Calculated properties

| crystal | space group | case | method | remark | result | lab value |
|---|---|---|---|---|---|---|
| Ca2 S1 Se2 Sr1 | Immm | - | vdW-DF3-opt1 | - | calculated direct gap E_g,dir 2.587 eV | - |
| Ag1 In1 Mg2 O4 | I-42m | - | HSE | - | calculated direct gap E_g,dir 2.077 eV | - |
| Bi1 O5 V1 | C2/c | - | rSCAN | - | calculated direct gap E_g,dir 1.356 eV | - |
| Zr2TiSe6 | C2/m | - | HSE | doubtful | calculated direct gap E_g,dir 0.772 eV | - |
| Ge6 S1 Se3 Te2 | Pmm2 | - | HSE | - | calculated direct gap E_g,dir 0.359 eV; m_h* (harmonic average over directions) 0.119 m0 | - |
| Br1 Ca1 N1 Sr1 | R3m | - | HLE17 | - | calculated direct gap E_g,dir 2.762 eV | - |
| Ga1 N4 Sc3 | Cmmm | - | GGA-PBEsol | - | calculated direct gap E_g,dir 0.411 eV | - |
| ScGa2AlN4 | P-42m | -2.4% biaxial strain in the (100) plane, other dimensions held | HSE | - | calculated direct gap E_g,dir 4.477 eV | - |
| zinc-blende CdS | F-43m | - | r2SCAN50 | - | calculated direct gap E_g,dir 4.590 eV | band gap 2.5 eV (cubic, 298 K) |
| As2 Ba3 N8 O6 P4 | P-1 | under uniaxial strain of -1.2% in the [001] direction | HSE | - | calculated direct gap E_g,dir 5.380 eV; total energy per atom referenced to zero strain 0.969 meV/atom; uniaxial tensile stress (negative in compression) -1.874 GPa | - |
| Mg2 N2 Zn1 | I4/mmm | under an applied pressure of 16 GPa | GGA-PBEsol | doubtful: the gap is so narrow that the bands may be crossed or inverted | calculated direct gap E_g,dir 0.169 eV | - |
| Ba2 La4 O7 S1 | R3m | - | DD-RSH-CAM | - | calculated direct gap E_g,dir 5.712 eV | - |